| compound | space group | method | result | measured |
|---|---|---|---|---|
| CaO | Cmcm | r2SCAN meta-GGA | electron mass parallel to the a-axis 0.42 m₀; electron effective mass along the b axis 0.69 m₀; electron effective mass along c 0.70 m₀ | CaO (phase not stated): electron mass = 0.5 m_e (700 K, Hall mobility) |
| Cs6OCl4 | R-3c, No. 167 | r2SCAN+rVV10 | mean Cs Bader volume 37.6 Å3; mean O Bader volume 18.3 Å3; mean Cl Bader volume 38.0 Å3 | - |
| NaLuP2Se6 | P-31c | r2SCAN+rVV10 shifted to the HSE06 gap | direct absorption edge (α = 1 μm⁻¹) 3.16 eV; calculated blueshift of the absorption onset from the bandgap 0.09 eV; direct absorption edge (α = 10 μm⁻¹) 3.44 eV; α_dir(589 nm) 0.00 per μm; theoretical maximum power conversion efficiency of a 0.5 μm thick solar cell from direct absorption 3.0 % | - |
| TiRhCuGa | F-43m, No. 216 | r2SCAN meta-GGA | bulk modulus 180 GPa | - |
| CsMoO(P2O7) | P21/c | r2SCAN+U | average on-site plus induced spin moment μs per Mo 1 μB | - |
| Heusler Ni2NbGa | Fm-3m | r2SCAN meta-GGA | interband ε2 at 3 eV 24; interband ε2 at 5 eV 8.3 | - |
| Ba3CoSn2O9 | P-3m1 | r2SCAN+U | Sn 5p electron count per atom (filled states) 0.9; VBM-referenced center of mass of the occupied Sn 5p partial DOS -4.03 eV; O 2p electron count per atom (filled states) 5.2; VBM-referenced center of mass of the occupied O 2p partial DOS -1.89 eV | - |
| RbK3F4 | Cmmm, No. 65 | r2SCAN meta-GGA | mean atomic volume 19.7 Å³ per atom | - |